compound & case & theory & internal Al-N bond length of the adsorbate [Å] & internal C-N bond length of the adsorbate [Å] \\
\hline
Al(N(CH3)2)(acac) adsorbed on Al/Rh-terminated RhAl(110) & acac: acetylacetonate & rev-vdW-DF2 & 1.93 & 1.48 \\
Al(N(CH3)2)(EtCp) adsorbed on Al/Co-terminated CoAl(110) & - & rev-vdW-DF2 & 1.81 & 1.45 \\